| crystal | case | functional | remark | effective coordination number (ECoN) of cation layer 1 from the positive polar face | effective coordination number (ECoN) of cation layer 2 from the positive polar face | effective coordination number (ECoN) of cation layer 3 from the positive polar face | effective coordination number (ECoN) of cation layer 4 from the positive polar face | effective coordination number (ECoN) of cation layer 5 from the positive polar face |
|---|---|---|---|---|---|---|---|---|
| isolated slab with 5 metal-atom layers built from bulk ferroelectric Pca21 HfO$_2$ in the (111) orientation | polar axis along c, N substituted for O on the positive face and F for O on the negative face, 1 of each per 45 Å² cell | r²SCAN+rVV10 | not checked against measurements | 5.7 | 6.8 | 6.8 | 6.8 | 5.9 |